Calculated properties

* zinc telluride: r²SCAN+rVV10 with HSE06 band edges p type limit above valence band -0.62 eV, n type limit below conduction band 0.52 eV
* Ba₃S₄I₂ [#15]: r²SCAN+rVV10 with HSE06 band edges (remark: only lower bounds) p type limit above valence band -0.22 eV, n type limit below conduction band 1.26 eV
* Sm₂O₂(CN₂) [#164]: r²SCAN with HSE06 band edges p type limit above valence band 1.88 eV, n type limit below conduction band 1.24 eV
* Cu₂AlBSe₄ [#82]: r²SCAN with HSE06 band edges p type limit above valence band -0.42 eV, n type limit below conduction band 1.89 eV
* silicon diselenide [#122]: r²SCAN+rVV10 with HSE06 band edges (remark: only lower bounds) p type limit above valence band -0.44 eV, n type limit below conduction band 0.05 eV
* SrCaSi [#62]: r²SCAN with HSE06 band edges p type limit above valence band -0.26 eV, n type limit below conduction band -0.76 eV
* La₃CuO₂S₃ [#62]: r²SCAN with HSE06 band edges p type limit above valence band -0.45 eV, n type limit below conduction band 0.42 eV
* InAl2P3 [Cc]: r²SCAN with HSE06 band edges p type limit above valence band -0.10 eV, n type limit below conduction band -0.49 eV
* Ca₃InP₃ [#62]: r²SCAN with HSE06 band edges p type limit above valence band -0.02 eV, n type limit below conduction band 0.08 eV
* Ba₅SrO₆ [#12]: r²SCAN with HSE06 band edges p type limit above valence band 0.38 eV, n type limit below conduction band -0.53 eV
* AgCu₂PS₄ [#31]: r²SCAN with HSE06 band edges (remark: only lower bounds) p type limit above valence band -0.95 eV, n type limit below conduction band 1.46 eV
* SrCrO4 [I41/a]: r²SCAN with HSE06 band edges (remark: only lower bounds) p type limit above valence band 1.77 eV, n type limit below conduction band -0.62 eV
* SrMgNiH₄ [#198]: r²SCAN with HSE06 band edges p type limit above valence band 0.41 eV, n type limit below conduction band 0.53 eV
* MgCdSi₂As₄ [#82]: r²SCAN with HSE06 band edges p type limit above valence band -0.03 eV, n type limit below conduction band 0.29 eV
* IrSbS [Pbca]: r²SCAN with HSE06 band edges p type limit above valence band -0.48 eV, n type limit below conduction band -0.37 eV
* Na5Pr4Si4O16F [I-4]: r²SCAN with HSE06 band edges (remark: only lower bounds) p type limit above valence band 1.90 eV, n type limit below conduction band 1.05 eV